First-principles data

Q: What does r2SCAN+rVV10//rev-vdW-DF2 give for the reaction MoH2Cp2* + H* → MoH2(Cp)* + CpH* on Mo(321) (remark: this method puts whole depositions too far uphill)?
A: The surface reaction energy ΔE, each adsorbate in its own cell is -0.68 eV.

Q: What does optB88-vdW//r2SCAN+rVV10 give for the reaction [C6H5N]H* + Ta(NMe2)5 → [C6H5N]Ta(NMe2)4* + HNMe2 (Ta(NMe2)5 = pentakis(dimethylamido)tantalum) at a full inhibitor layer of aniline (bound by aniline → C6H6N* + ½ H2; 2.0 per nm²) on bare W(110) surface (1.48 nm² surface unit cell) (remark: not checked against measurements)?
A: The adsorbed-product state energy with respect to the isolated reactants is -0.82 eV and the ΔE, separated reactants → separated products is -0.72 eV.

Task: estimate the r2SCAN+rVV10//rev-vdW-DF2 result for the reaction SiClF2* → SiClF* + F* on Ni-terminated δ-Ni2Si(100) (axes b < a < c) (remark: not checked against measurements).
Answer: surface reaction energy ΔE, each adsorbate in its own cell 0.66 eV

Q: What does r2SCAN+rVV10//rev-vdW-DF2 give for Hf(NH2)Cl(ads) → Hf(NH2)(ads) + Cl(ads) on HfN(100) with mixed Hf/N termination (remark: this method puts whole depositions too far uphill; the program warned about an electronic state)?
A: The surface reaction energy ΔE, each adsorbate in its own cell is 0.91 eV.

Q: What does rev-vdW-DF2 give for the elementary step SiCl2* + * → SiCl* + Cl* on tetragonal MoSi2(112) with Si termination (remark: not checked against measurements; the surface itself rearranges)?
A: The surface reaction energy ΔE, each adsorbate in its own cell is -0.26 eV.

Q: What does HSE06-D3(BJ)//r2SCAN+rVV10 give for the reaction O-H* + Ru(PhEt)(Et-chd) → O-Ru(Et-chd)(PhEt·H)* (Ru(PhEt)(Et-chd) = (1-ethyl-1,4-cyclohexadiene)(ethylbenzene)ruthenium) on amorphous TiO2 with 4.1×10¹⁴ OH/cm² (1.46 nm² surface unit cell) (remark: not checked against measurements; one patch of a glass that a learned potential made)?
A: The adsorbed-product state energy with respect to the isolated reactants is -1.31 eV.

Q: What does HSE06-D3(BJ)//r2SCAN+rVV10 give for the reaction [C5H12O2Si]H* + RuO4 → [C5H12O2Si]ORuO2(OH)* at a full inhibitor layer of trimethoxy(propyl)silane (bound by Si(nPr)(OMe)3 + H* → SiC5H13O2* + CH4O; 2.8 per nm²) on amorphous SiO2 with 4.1×10¹⁴ OH/cm² (1.45 nm² surface unit cell) (remark: not checked against measurements; one patch of a glass that a learned potential made; the slab has a lower form)?
A: The adsorbed-product state energy with respect to the isolated reactants is -1.89 eV.

Task: estimate the r2SCAN+rVV10//rev-vdW-DF2 result for CH3CH2CH2CH3(ads) → CH3CH2CH2CH2(ads) + H(ads) on CoSi(100) with mixed Co/Si termination (remark: not checked against measurements; the slab's lower magnetic state isn't used).
Answer: surface reaction energy ΔE, each adsorbate in its own cell -0.05 eV

Q: What does rev-vdW-DF2 give for the Langmuir–Hinshelwood step cyclo[CCCH2CH2CCHCH2CH2](a) + O(a) → cyclo[CCCH2CH2CCCH2CH2](a) + OH(a) over Ir(211) (remark: not checked against measurements)?
A: The surface reaction energy ΔE, each adsorbate in its own cell is 0.39 eV.

Q: What does RPBE//rev-vdW-DF2 give for the elementary step CH3CH2CH2CH* + * → CH3CH2CH2C* + H* on tetragonal WSi2(112) with Si termination (remark: not checked against measurements)?
A: The surface reaction energy ΔE, each adsorbate in its own cell is -0.24 eV.

Q: What does HSE06-D3(BJ)//r2SCAN+rVV10 give for the reaction N-H* + Ru(EtCp)2 → N-Ru(EtCp)* + EtCpH (Ru(EtCp)2 = bis(ethylcyclopentadienyl)ruthenium) on amorphous Si3N4 with 4.3 NH2 and 4.3 NH per nm² (1.16 nm² cell) (remark: not checked against measurements; its edge-sharing tetrahedra may be unusually reactive; one patch of a glass that a learned potential made; the slab has a lower form)?
A: The adsorbed-product state energy with respect to the isolated reactants is 1.16 eV, the ΔE, separated reactants → separated products is 1.69 eV and the ΔE_des (gaseous product) is 0.54 eV.

Q: What does HSE06-D3(BJ)//r2SCAN+rVV10 give for the reaction HfCl4 → HfCl3* + Cl* at a full inhibitor layer of butanethiol (bound by BuSH + OH* → C4H9S* + H2O; 5.2 per nm²), less one molecule per cell, on amorphous InGaZnO4 with 6.9×10¹⁴ OH/cm² (1.16 nm² surface unit cell) (remark: not checked against measurements; one patch of a glass that a learned potential made; the slab has a lower form)?
A: The adsorbed-product state energy with respect to the isolated reactants is -2.13 eV.